Simulation summary

crystal; symmetry; case; functional; lattice constant a [Å]; lattice constant c [Å]; density [g/cm³]; mean distance to the nearest neighbour [Å]; shortest distance from Co to its first shell of neighbours [Å]; longest distance from Co to its first shell of neighbours [Å]
CoAl2; P-3m1; at 4 GPa; PBEsol; 2.728; 6.014; 4.836; 2.411; 2.411; 2.411